Calculated properties

* trigonal WNa3Sb3Te2O18 [P321, #150], wavelength: 248, thickness: 2000, diameter: 80, bias: 5, gap: HSE06, bands: semilocal: AMSET (on r2SCAN's bands) mobility of electrons in the photodiode 16.3 cm²/(V s), mobility of holes in the photodiode 1.8 cm²/(V s)
* Ag3AuSe2 [I4132]: AMSET (on r2SCAN's bands) mobility of electrons in the photodiode 225.9 cm²/(V s), mobility of holes in the photodiode 21.2 cm²/(V s)
* rhombohedral SnGe2N4 [R-3m, #166], wavelength: 355, thickness: 2000, diameter: 50, bias: 3, gap: HSE06, bands: semilocal: AMSET (on r2SCAN's bands) mobility of electrons in the photodiode 871.8 cm²/(V s), mobility of holes in the photodiode 44.1 cm²/(V s)
* hexagonal TaRbS2 [P63/mmc, #194], wavelength: 850, thickness: 1500, diameter: 20, bias: 2, gap: HSE06, bands: hse06: AMSET (on HSE06's bands) mobility of electrons in the photodiode 90.4 cm²/(V s), mobility of holes in the photodiode 129.5 cm²/(V s)
* rhombohedral AuCoO2 [R-3m, #166], wavelength: 500, thickness: 600, diameter: 10, bias: 0.5, gap: HSE06, bands: semilocal: AMSET (on r2SCAN+U's bands) mobility of electrons in the photodiode 305.1 cm²/(V s), mobility of holes in the photodiode 383.2 cm²/(V s)
* orthorhombic Tl2SeS [Fmmm, #69]: AMSET (on HSE06's bands) mobility of electrons in the photodiode 59.2 cm²/(V s), mobility of holes in the photodiode 26.8 cm²/(V s)
* monoclinic GaIn2ScCa2O8 [Cm, #8]: AMSET (on r2SCAN's bands) mobility of electrons in the photodiode 146.7 cm²/(V s), mobility of holes in the photodiode 2.8 cm²/(V s)
* orthorhombic CdHgAsI [Pna21, #33], wavelength: 355, thickness: 2000, diameter: 80, bias: 5, gap: HSE06, bands: semilocal: AMSET (on r2SCAN's bands) mobility of electrons in the photodiode 69.0 cm²/(V s), mobility of holes in the photodiode 3.2 cm²/(V s)
* Mg5ZnSn6Sb12 [I-4], wavelength: 850, thickness: 1000, diameter: 20, bias: 1, gap: HSE06, bands: hse06: AMSET (on HSE06's bands) mobility of electrons in the photodiode 5709.7 cm²/(V s), mobility of holes in the photodiode 431.1 cm²/(V s)
* PbSb2O6-type calcium metaantimonate, wavelength: 193, thickness: 2000, diameter: 80, bias: 5, gap: HSE06, bands: semilocal: AMSET (on r2SCAN's bands) mobility of electrons in the photodiode 68.4 cm²/(V s), mobility of holes in the photodiode 1.6 cm²/(V s)
* orthorhombic In3As2P [Imm2, #44], wavelength: 850, thickness: 1500, diameter: 30, bias: 3, gap: HSE06, bands: hse06: AMSET (on HSE06's bands) mobility of electrons in the photodiode 6313.3 cm²/(V s), mobility of holes in the photodiode 224.5 cm²/(V s)
* tetragonal ZnMgGe2As4 [I-4, #82], wavelength: 630, thickness: 500, diameter: 5, bias: 0, gap: HSE06, bands: semilocal: AMSET (on r2SCAN's bands) mobility of electrons in the photodiode 5069.2 cm²/(V s), mobility of holes in the photodiode 427.0 cm²/(V s)
* orthorhombic MoBi2O6 [Aea2, #41]: AMSET (on r2SCAN's bands) mobility of electrons in the photodiode 3.9 cm²/(V s), mobility of holes in the photodiode 2.3 cm²/(V s)
* h-magnesium monoxide, wavelength: 213, thickness: 1000, diameter: 30, bias: 2, gap: HSE06, bands: semilocal: AMSET (on r2SCAN's bands) mobility of electrons in the photodiode 262.6 cm²/(V s), mobility of holes in the photodiode 47.6 cm²/(V s)
* PbSn3O8 [P2], wavelength: 355, thickness: 2000, diameter: 50, bias: 3, gap: HSE06, bands: semilocal: AMSET (on r2SCAN's bands) mobility of electrons in the photodiode 327.5 cm²/(V s), mobility of holes in the photodiode 2.4 cm²/(V s)
* orthorhombic Ga2GeAs2 [Imm2, #44], wavelength: 850, thickness: 800, diameter: 10, bias: 2.8, gap: HSE06, bands: hse06: AMSET (on HSE06's bands) mobility of electrons in the photodiode 7978.9 cm²/(V s), mobility of holes in the photodiode 616.1 cm²/(V s)
* trigonal InSiSe3 [P-31m, #162], wavelength: 470, thickness: 400, diameter: 20, bias: 0.8, gap: HSE06, bands: semilocal: AMSET (on r2SCAN's bands) mobility of electrons in the photodiode 266.1 cm²/(V s), mobility of holes in the photodiode 15.4 cm²/(V s)
* monoclinic In4Sc2Na3K3O12 [C2/m, #12]: AMSET (on r2SCAN's bands) mobility of electrons in the photodiode 103.1 cm²/(V s), mobility of holes in the photodiode 10.5 cm²/(V s)
* monoclinic In3Y3Sb2O14 [C2/m, #12], wavelength: 248, thickness: 2000, diameter: 50, bias: 3, gap: HSE06, bands: semilocal: AMSET (on r2SCAN's bands) mobility of electrons in the photodiode 75.1 cm²/(V s), mobility of holes in the photodiode 5.8 cm²/(V s)
* orthorhombic magnesium tin nitride [Pbam, #55], wavelength: 470, thickness: 500, diameter: 20, bias: 1.2, gap: HSE06, bands: semilocal: AMSET (on r2SCAN's bands) mobility of electrons in the photodiode 1293.1 cm²/(V s), mobility of holes in the photodiode 12.0 cm²/(V s)
* MgAl2SnAs4 [I-4], wavelength: 670, thickness: 2500, diameter: 30, bias: 5, gap: HSE06, bands: semilocal: AMSET (on r2SCAN's bands) mobility of electrons in the photodiode 900.8 cm²/(V s), mobility of holes in the photodiode 132.3 cm²/(V s)
* chalcopyrite magnesium germanium diarsenide, wavelength: 670, thickness: 2500, diameter: 30, bias: 5, gap: HSE06, bands: semilocal, hole mobility: 130: AMSET (on r2SCAN's bands) (remark: with an input set by hand) mobility of electrons in the photodiode 2227.1 cm²/(V s)
* rhombohedral BiAl2In3Sb4 [R3m, #160], wavelength: 980, thickness: 1000, diameter: 20, bias: 1, gap: HSE06, bands: hse06: AMSET (on HSE06's bands) mobility of electrons in the photodiode 12497 cm²/(V s), mobility of holes in the photodiode 899.2 cm²/(V s)
* tetragonal ZnMgTe2 [I-42d, #122], wavelength: 355, thickness: 2000, diameter: 80, bias: 5, gap: HSE06, bands: semilocal, shift: 0.91: AMSET (on r2SCAN's bands) (remark: with an input set by hand) mobility of electrons in the photodiode 329.5 cm²/(V s), mobility of holes in the photodiode 39.3 cm²/(V s)
* Li3Ag3PbBr8 [R3m], wavelength: 266, thickness: 1200, diameter: 40, bias: 3, gap: HSE06, bands: semilocal: AMSET (on r2SCAN's bands) mobility of electrons in the photodiode 19.7 cm²/(V s), mobility of holes in the photodiode 1.5 cm²/(V s)
* hexagonal CaAs2O6 [P63/mcm, #193], wavelength: 193, thickness: 2000, diameter: 80, bias: 5, gap: HSE06, bands: semilocal: AMSET (on r2SCAN's bands) mobility of electrons in the photodiode 63.8 cm²/(V s), mobility of holes in the photodiode 4.6 cm²/(V s)
* orthorhombic barium digermanate [Cmce, #64]: AMSET (on r2SCAN's bands) mobility of electrons in the photodiode 66.9 cm²/(V s), mobility of holes in the photodiode 2.3 cm²/(V s)
* Zn6Ge5SiAs12 [C2]: AMSET (on r2SCAN's bands) mobility of electrons in the photodiode 10256.7 cm²/(V s), mobility of holes in the photodiode 674.7 cm²/(V s)
* monoclinic Al2GaZn4Au3Li10As10 [C2, #5]: AMSET (on r2SCAN's bands) mobility of electrons in the photodiode 1497.3 cm²/(V s), mobility of holes in the photodiode 133.1 cm²/(V s)
* rhombohedral ZnHg4Br10 [R-3m, #166], wavelength: 355, thickness: 2000, diameter: 50, bias: 3, gap: HSE06, bands: semilocal: AMSET (on r2SCAN's bands) mobility of electrons in the photodiode 27.8 cm²/(V s), mobility of holes in the photodiode 4.4 cm²/(V s)